First-principles data

r2SCAN + T-matrix and Boltzmann transport gives Fe$_{\mathrm{C}}$ in 3C-SiC (charge state +1, 1 unpaired electron, off-center Fe, resembling a vacancy-interstitial pair, phonon-carrier scattering neglected, defect concentration 1×10²⁰ cm⁻³) (remark: this method missed its lab check on dopants that give free carriers; the defect's scattering is probably a little low; leaves out scattering by the defect's spin or reorientation; may not be converged in the phonon mesh) a lattice thermal conductivity κ$_{L}$ at 300 K for a boundary mean free path of 20 nm of 26.3 W/m-K, a lattice thermal conductivity κ$_{L}$ at 300 K for a boundary mean free path of 100 nm of 50.0 W/m-K and a lattice thermal conductivity κ$_{L}$ at 300 K for a boundary mean free path of 1000 nm of 74.4 W/m-K.